First-principles data

Ca2Mg2SSe3 in Amm2, #38 was studied in LDA (remark: doubtful: the cell and its end members may not have kept one structure), where its mixing energy relative to CaMgS2 and CaMgSe2 in the Cmcm structure equals 7.178 meV per atom.
Within PBEsol, CaMgSSe in Amm2, #38 (remark: doubtful: the cell and its end members may not have kept one structure) is found to have a mixing energy relative to CaMgS2 and CaMgSe2 in the Cmcm structure of 17.54 meV per atom.
Ca2Mg2S3Se in Amm2, #38 was studied in LDA (remark: doubtful: the cell and its end members may not have kept one structure), where its mixing energy relative to CaMgS2 and CaMgSe2 in the Cmcm structure equals 6.824 meV per atom.